Calculated properties

r2SCAN on HSE06 geometries run on 2H-AlN, Se substitutional on N, charge 0, spin 1/2, about Cs symmetry, nucleus: Al with 4 N at 1.88 to 1.92 Å, 3.27 Å from the atom with the most spin finished: quadrupole coupling eQVzz/h of ²⁷Al = -2.59 MHz, net spin on the atom (in its Voronoi cell) = 0.012 electrons
DD-PBE0 on HSE06 geometries run on α-Al2O3, pair made of an O vacancy and a Zn substitutional on Al, charge 0, spin 1/2, about C1 symmetry, nucleus: Al with 5 O at 1.79 to 1.98 Å, 2.79 Å from the atom with the most spin finished: quadrupole coupling eQVzz/h of ²⁷Al = 6.14 MHz, net spin on the atom (in its Voronoi cell) = 0.083 electrons
DD-PBE0 on HSE06 geometries run on hafnon (HfO4Si), pair made of an Al substitutional on Si and an Al substitutional on Si, charge -1, spin 1/2, about Cs symmetry, nucleus: Al with 4 O at 1.70 to 1.81 Å, part of the defect, 1.81 Å from the atom with the most spin (remark: this charge is never the stable one; the sign means little, as η is near 1) finished: quadrupole coupling eQVzz/h of ²⁷Al = 13.5 MHz
DD-PBE0 on HSE06 geometries run on sinoite (N2OSi2), pair made of a B substitutional on Si and an Al substitutional on Si, charge +1, spin 3/2, about C1 symmetry, nucleus: Al with 1 O at 1.67 Å and 3 N at 1.79 to 1.90 Å, part of the defect, 1.89 Å from the atom with the most spin finished: quadrupole coupling eQVzz/h of ²⁷Al = -10.6 MHz, net spin on the atom (in its Voronoi cell) = -0.003 electrons
PBEsol on HSE06 geometries run on A-type La2O3, pair made of a N substitutional on O and an Al substitutional on La, charge 0, spin 1/2, on the O site with 6 La at a mean 2.73 Å, about Cs symmetry, nucleus: Al with 4 O at 1.79 to 1.81 Å, part of the defect, 3.57 Å from the atom with the most spin (remark: this charge is never the stable one) finished: quadrupole coupling eQVzz/h of ²⁷Al = 8.31 MHz, net spin on the atom (in its Voronoi cell) = -0.001 electrons
HSE06 hybrid DFT run on monoclinic O2Zr (P21/c, monoclinic), pair made of the F interstitial and an Al substitutional on Zr, charge -1, spin 1/2, about C1 symmetry, nucleus: Al with 5 O at 1.83 to 2.14 Å, part of the defect, 3.62 Å from the atom with the most spin (remark: this charge is never the stable one) finished: quadrupole coupling eQVzz/h of ²⁷Al = 6.83 MHz, field-gradient asymmetry η = 0.38, net spin on the atom (in its Voronoi cell) = 0.000 electrons